Calculated properties

Formula; Symmetry; Method; V/N [Å^3/atom]
SmZnPO; No. 166; r2SCAN; 17.2
CeOs4P12; No. 204; r2SCAN; 15.6
NiNb3Se6; No. 182; r2SCAN; 19.9
CoPdF6; No. 148; r2SCAN+U; 12.1